Simulation summary

Within DFT (PBEsol), SnGe₃SSe₃ (#25) (-1.5% uniaxial strain along [001]) is found to have a mean atomic volume of 22.1 Å3/atom.